tetragonal LiSr2CuO4 in P4/mmm, K substituting for Li, 1 in 4 by HISS => calculated gap between the highest occupied and lowest unoccupied levels 2.401 eV
C40 CrSi2 in P6222, Co substituting for Si, 1 in 18 by rev-vdW-DF2 (remark: doubtful: the moment doesn't fit the electron count, so bands are partly filled on this k-mesh) => calculated gap between the highest occupied and lowest unoccupied levels 0.000 eV
In4GaAl3Sb8 in Cm, Ge substituting for Al (site 3 of 3), 16.7% Ge by rev-vdW-DF2 => calculated gap between the highest occupied and lowest unoccupied levels 0.000 eV
chalcopyrite CuGaTe2, Ge substituting for Ga, 1 in 8 by SOGGA11 => calculated gap between the highest occupied and lowest unoccupied levels 0.000 eV
orthorhombic K3TaSe2Po2 in Fmm2, W substituting for Ta, 1 in 4 by DFT-HSE06 => calculated gap between the highest occupied and lowest unoccupied levels 0.993 eV, total spin moment ms of the cell 1 μB, maximum spin magnetic moment on a single atom 0.738 μB
orthorhombic Ti3Pt2NiSi3 in Imm2, neutral Si vacancy (next to 2 Ni, 2 Pt and 6 Ti), 36-atom cell by DFT-HSE06 (remark: doubtful: a missing or small moment may come from starting with too little spin, or none) => calculated gap between the highest occupied and lowest unoccupied levels 0.000 eV
trigonal HgAsP in P3m1, Bi substituting for P, 1 in 9 by DFT (LDA) => calculated gap between the highest occupied and lowest unoccupied levels 0.000 eV
orthorhombic ZrSi2C3 in Pmm2, neutral C vacancy (site 4 of 4), 48-atom cell by rMS-RPBEl => calculated gap between the highest occupied and lowest unoccupied levels 0.000 eV
monoclinic ordered In0.5Ga0.5N in Cm, As substituting for N (site 8 of 8), 1 in 16 by r²SCAN+rVV10 => calculated gap between the highest occupied and lowest unoccupied levels 0.097 eV
triclinic Sc2S3 in P-1, Sb substituting for S (site 2 of 6), 1 in 24 by DFT-PBEsol (remark: doubtful: the moment doesn't fit the electron count, so bands are partly filled on this k-mesh) => calculated gap between the highest occupied and lowest unoccupied levels 0.000 eV
monoclinic Ag4Cd2Sn2Te7Se in Cm, far pair by optB86b-vdW => calculated gap between the highest occupied and lowest unoccupied levels 0.000 eV
1T-TiS2 in P-3m1, Ba substituting for Ti, 25% Ba by optB88-vdW => calculated gap between the highest occupied and lowest unoccupied levels 0.000 eV